Computed values

monoclinic HfO2 (space group P21/c), vacancy of Hf, net spin 0 μB at charge 0 and 1 μB at charge -1 by DFT (r2SCAN) (remark: a lower electronic state was found; one vibration describes it poorly; such values missed their lab check) => Huang–Rhys factor S for relaxation in charge state 0 from the geometry of charge state -1 29, effective vibrational quantum ħΩ at charge 0 along the generalized coordinate Q between charge states 0 and -1 50 meV, Huang–Rhys factor S for relaxation in charge state -1 from the geometry of charge state 0 130, effective vibrational quantum ħΩ at charge -1 along the generalized coordinate Q between charge states 0 and -1 26 meV
α-quartz silicon(IV) oxide (space group P3221), nitrogen interstitial, total magnetization (μB): 1 for q = -2, 0 for q = -3, metastable minimum for q = -2 by DFT (r2SCAN) (remark: one charge is never the lowest (negative U); an unsure charge correction; one vibration describes it poorly; such values missed their lab check) => Huang–Rhys factor S for relaxation in charge state -2 from the geometry of charge state -3 35, effective vibrational quantum ħΩ at charge -2 along the generalized coordinate Q between charge states -2 and -3 32 meV, Huang–Rhys factor S for relaxation in charge state -3 from the geometry of charge state -2 89, effective vibrational quantum ħΩ at charge -3 along the generalized coordinate Q between charge states -2 and -3 24 meV, emission FWHM at 0 K for hole capture in charge state -3 0.50 eV